Compound  Symmetry  Method  Layer exfoliation energy [meV/Å^2]  E_exfoliation [meV/atom]  Monolayer E_vac − E_VBM [eV]  Monolayer electron affinity [eV]
VS2  P63mc  r²SCAN+rVV10  22.7  69  5.74  5.65